| formula | system | theory | distance between the Ag-Ag neighbours that the load stretches most (at 0% strain) [Å] | radius of the largest cavity at a strain of 0%, from its centre to the nearest nucleus [Å] |
|---|---|---|---|---|
| the Σ5 (310)[001] symmetric tilt grain boundary in fcc Ag | pulled along its normal at 0 K with the lateral lattice held, 40-site bicrystal 4.1 Å across at its narrowest with boundaries 13 Å apart, 450 eV cutoff, strain counted from the clean bicrystal's length | r2SCAN meta-GGA | 3.34 | 2.3 |